{"formula": "C15 TaV2", "sg": "Fd-3m", "case": "-0.8% biaxial strain in the (111) plane", "xc": "r2SCAN meta-GGA", "DOS near EF (about ±0.2 eV) [states/eV per atom]": 1.502, "elastic strain energy [meV/atom]": 0.517, "direction-averaged in-plane stress σip (positive for tension) [GPa]": -1.251}
{"formula": "La2IrNi", "sg": "R3m", "xc": "DFT-LDA", "DOS near EF (about ±0.2 eV) [states/eV per atom]": 0.997}
{"formula": "tetragonal SnGe7", "sg": "I-42m, No. 121", "xc": "WC", "DOS near EF (about ±0.2 eV) [states/eV per atom]": 0.035}
{"formula": "Sn3S2Se2Te2", "sg": "P3m1", "xc": "LDA+SOC", "DOS near EF (about ±0.2 eV) [states/eV per atom]": 0.251}
{"formula": "MnCo2Ga3", "sg": "P4/mmm", "xc": "GGA-PBEsol", "DOS near EF (about ±0.2 eV) [states/eV per atom]": 0.431, "spin polarization near the Fermi level [%]": -6.43, "arithmetic mean of the Voigt and Reuss shear moduli [GPa]": 79.24, "VRH Young's modulus [GPa]": 206.7, "elastic modulus C11 [GPa]": 290.0, "elastic modulus C12 [GPa]": 107.1}
{"formula": "B11 TiAu", "sg": "P4/nmm, No. 129", "case": "uniaxial strain ∥ [001]: +0.8%", "xc": "DFT-LDA", "DOS near EF (about ±0.2 eV) [states/eV per atom]": 0.539, "mean carrier speed at the Fermi energy [10⁵ m/s]": 4.202}
{"formula": "tetragonal MnCo2Al3", "sg": "P4/mmm, No. 123", "xc": "SOGGA", "DOS near EF (about ±0.2 eV) [states/eV per atom]": 0.503, "spin polarization near the Fermi level [%]": -18.94, "largest local spin magnetic moment μ_spin [Bohr magnetons]": 1.951}
{"formula": "hexagonal TiIrGe", "sg": "P-6m2, No. 187", "case": "uniaxial strain ∥ [0001]: +0.75%", "xc": "optB88-vdW", "DOS near EF (about ±0.2 eV) [states/eV per atom]": 0.718, "mean carrier speed at the Fermi energy [10⁵ m/s]": 3.934, "elastic strain energy [meV/atom]": 1.026, "uniaxial stress σ (positive in tension) [GPa]": 2.178}
{"formula": "tetragonal CaZrPt2Al", "sg": "I-4m2, No. 119", "xc": "GGA-PBEsol", "DOS near EF (about ±0.2 eV) [states/eV per atom]": 0.776, "free-carrier plasma energy averaged over all directions [eV]": 3.572, "ωp (basal plane) [eV]": 3.772, "c-axis Drude plasma frequency [eV]": 3.133, "mean ρ0 × λ over crystal directions [10⁻¹⁶ Ω m²]": 15.13, "resistivity–mean free path product in the basal plane [10⁻¹⁶ Ω m²]": 13.34}
{"formula": "monoclinic BaAs3", "sg": "C2/m, No. 12", "case": "biaxially strained by +1.6% in the (001) plane, cell otherwise fixed", "xc": "r²SCAN+SOC", "DOS near EF (about ±0.2 eV) [states/eV per atom]": 0.043}
{"formula": "tetragonal Ti2NbSi2", "sg": "P4/mbm, No. 127", "case": "+3% axial strain along [110] at fixed cross-section", "xc": "HSE12s+SOC", "DOS near EF (about ±0.2 eV) [states/eV per atom]": 0.366, "elastic strain energy [meV/atom]": 14.58, "uniaxial stress σ (positive in tension) [GPa]": 9.965}
{"formula": "trigonal Rh2CuAl3", "sg": "P3m1, No. 156", "xc": "r2SCAN meta-GGA", "DOS near EF (about ±0.2 eV) [states/eV per atom]": 0.506, "free-carrier plasma energy averaged over all directions [eV]": 4.578, "ωp (basal plane) [eV]": 5.280, "c-axis Drude plasma frequency [eV]": 2.667, "mean ρ0 × λ over crystal directions [10⁻¹⁶ Ω m²]": 12.06, "resistivity–mean free path product in the basal plane [10⁻¹⁶ Ω m²]": 9.331}